Calculated properties

- AuAl2 in Fm-3m, interstitial Al: PBEsol + transition-state theory with r²SCAN vibrations (remark: the same calculation in r2SCAN missed its lab check on diffusion in compounds) log10 of the defect's own diffusion coefficient in cm²/s at 300 °C -10.5
- hydroxylated (-111) surface of monoclinic ZrO<sub>2</sub>, with 4.5 bridging OH groups per nm², tricarbonyl(trimethylenemethane)ruthenium adsorbed on a full inhibitor layer of aniline (bound by aniline + OH* → C6H6N* + H2O; 2.3 per nm²), less one molecule per cell,, supercell area 1.33 nm², p<sub>gas</sub> = 10 Pa: transition-state theory on HSE06-D3(BJ)//r²SCAN+rVV10 (remark: not checked against measurements; with estimated vibrations) log10 of the equilibrium fractional coverage by the intact molecule, ignoring reactions (250 °C) -2.5
- amorphous In-Ga-Zn oxide (In:Ga:Zn = 2:1:2), H atom (neighbours Ga at 1.68 Å (which has 4 O), Zn at 1.88 Å (3 O), In at 2.42 Å (5 O); nearest O at 2.77 and 2.79 Å) at an O vacancy holding one H (charge -1; as H on metal; the missing O was bonded to 1 In, 1 Ga and 1 Zn; nearest metals Ga at 1.9 Å, Zn at 1.9 Å, In at 2.2 Å, In at 3.5 Å and Ga at 3.5 Å): HSE06 on r²SCAN geometries (remark: such values missed their lab check, which had only other elements; a learned potential made the glass; it may ionize in a larger cell; metals trap two of the electrons, and in HSE06 such forms are almost never as stable as charge +1) quadrupole coupling C_Q of ²H 0.059 MHz, field-gradient asymmetry η 0.46
- bare W(110), reaction Hf(NMe2)4 → Hf(NMe2)3* + NMe2* (Hf(NMe2)4 = tetrakis(dimethylamido)hafnium) at a full inhibitor layer of butyl(dimethylamino)dimethylsilane (bound by SiMe2(nBu)(NMe2) → SiC8H20N* + ½ H2; 2.0 per nm²), 1.48 nm² cell, gas at 10 Pa: transition-state theory on optB88-vdW//r²SCAN+rVV10 (remark: not checked against measurements; a product has no bond to the surface, and might desorb; the product can fall back, so it assumes a further step that takes 1 s; with estimated vibrations) log10 of the net rate per site in s⁻¹, ignoring competing reactions (150 °C) -26.7, log10 of the net rate per site in s⁻¹, ignoring competing reactions (250 °C) -24.7, log10 of the net rate per site in s⁻¹, ignoring competing reactions (350 °C) -23.8
- the aqueous cleavage of the Si-O bond of Si(OH)F2-OSi(OH)3 (a cluster model of SiO2) by HF2⁻, 3 further explicit waters, etchant at 1 mol/L, associative path: ωB97M-V/C-PCM//B3LYP-D4 (remark: this method missed its lab check) Gibbs energy of the reactant complex relative to the separated reactants (25 °C) -8.5 kJ/mol, Gibbs energy of the first transition state relative to the separated reactants (Si-F forms and H transfer, 25 °C) 8.5 kJ/mol, Gibbs energy of the first intermediate relative to the separated reactants (adduct, 25 °C) -20.6 kJ/mol, Gibbs energy of the second transition state relative to the separated reactants (Si-F forms and H transfer, 25 °C) 24.3 kJ/mol, Gibbs energy of the second intermediate relative to the separated reactants (adduct, 25 °C) 14.1 kJ/mol, Gibbs energy of the third intermediate relative to the separated reactants (adduct, 25 °C) -8.4 kJ/mol
- a (110) superlattice of rutile TiO2 and HfO2, 2 and 2 cation planes in turn, stress-free, space group P-1, the ideal rutile cell's axes a ≤ b, single domain at 0 K and fixed strain: GGA-PBEsol (remark: the same calculation in r2SCAN+rVV10 missed its lab check; undoped rutile TiO2 comes out much too soft) lowest principal static permittivity 23.6, middle principal static permittivity 44.3, highest principal static permittivity 86.1
- gaseous InCl2(StBu), name: (tert-butanethiolato)dichloroindium: ωB97M-V//ωB97X-D3(BJ) S 3p share of the orbital emptied by vertical ionization 86 %, root-mean-square radius of the orbital emptied by vertical ionization 1.6 Å
- a-In-Zn-O (cation ratio In:Zn = 1:1), In atom (bonded to 6 O; 2.90 Å from the defect) at interstitial H (charge -1; as H on metal; nearest metals In at 1.8 Å, In at 2.0 Å, In at 2.9 Å, In at 2.9 Å and In at 3.0 Å): LAK on r²SCAN geometries (remark: such values missed their lab check, which had only other elements; a learned potential made the glass; usually not the lowest form at this charge) quadrupole coupling C_Q of ¹¹⁵In 115 MHz
- CH<sub>3</sub>CH* → CH<sub>3</sub>C* + H* on the Si-terminated Mo<sub>3</sub>Si(110) surface: RPBE//rev-vdW-DF2 activation barrier from the adsorbed reactant 0.48 eV
- Ni/Si-terminated NiSi(111) with one Si atom 4.9 Å below the surface replaced by Hf, lattice constants ordered b < a < c: RPBE on rescaled rev-vdW-DF2 geometries (remark: the same calculation in rev-vdW-DF2 missed its lab check on pure metals) substitution energy (Hf taken from solid Hf, Si returned to solid Si) 0.49 eV
- zinc-blende InP in F-43m, Hf on In's site, charge +1, no free-carrier scattering, 1e20 defects/cm³: PBEsol (partly with r²SCAN force constants) + T-matrix and Boltzmann transport (remark: the same calculation in r2SCAN missed its lab check on dopants that give free carriers; the defect's scattering is probably a little low) mean phonon-defect scattering rate (0.5 THz) 0.092 ns⁻¹, mean phonon-defect scattering rate (1 THz) 2.7 ns⁻¹, mean phonon-defect scattering rate (1.5 THz) 31 ns⁻¹, mean phonon-defect scattering rate (2 THz) 35 ns⁻¹, mean phonon-defect scattering rate (3 THz) 4.4 ns⁻¹
- gaseous Sn(SH)2, name: bis(sulfanyl)tin: ωB97M-V without VV10//ωB97X-D3(BJ) (remark: not checked against measurements) mean static electronic polarizability 13.4 Å³
- TaN(001)/amorphous Al<sub>2</sub>O<sub>3</sub>/TaN(001) structure with its oxygen content raised by 4.8 atoms per nm²: r²SCAN (remark: one small model of the interface) number of Bader electrons gained by the electrode per interface area -5.35 per nm²
- the gas-phase ion-pair formation e⁻ + GeMe(OH)2 → GeMe(OH)⁺ + OH⁻ + e⁻: B2GP-PLYP-D3(BJ)//ωB97X-D3(BJ) (remark: not checked against measurements) thermochemical threshold energy at 0 K 9.42 eV
- second transition state in the aqueous cleavage of the Si-H bond of Si(OSiH3)3-H (a cluster model of silicon's native oxide) by F⁻, 3 further explicit waters, etchant at 1 mol/L, associative path; at this point: Si-O forms, Si-H breaks and 2 H transfers: B3LYP-D4/C-PCM Si-H distance (bond to the leaving group) 2.363 Å, magnitude of the imaginary frequency 1117 cm-1
- Σ3 (110)/(114)[1-10] asymmetric tilt grain boundary in CsCl-type NiAl: RPBE (remark: not checked against measurements) work of separation 2.84 J/m²